Simulation summary

Compound; Symmetry; Case; Method; Result; measured
monoclinic AgCu2O4; P21/c; -; r2SCAN; "largest local moment 0.22 μ_B; saturation magnetisation μ_0M_s 0.11 T; absolute spin polarisation at the Fermi level 43 %; magnetic energy difference ΔE = E_other − E_FM (lowest-energy other order) 4 meV per magnetic atom"; -
cubic CuNiSnZn; F-43m; (110)-oriented surface; RPBE; RPBE ΔE_ads(*H) -0.06 eV; -
ZnI2; Fdd2; -; HSE06; "calculated lowest direct bandgap 4.28 eV; calculated band gap including spin-orbit coupling 3.94 eV"; ZnI2 (I41/acd): band gap = 4.75 eV
trigonal K2O3Te; P-3; -; r²SCAN+rVV10; formation energy -1.69 eV/atom; -
tetragonal Fe17Hg4MgZn4; P4/m; -; r2SCAN; formation energy 0.11 eV/atom; -
Na4NiGe4O6; F-43m; -; r2SCAN; atomic volume 15.7 Å^3/atom; -
rhombohedral BaO7Pd3; R-3; -; r²SCAN+rVV10; atomic volume 14.9 Å^3/atom; -
TiO(SO4); P4/n; (001) surface; r²SCAN+U+rVV10; surface energy σ 0.60 J/m²; -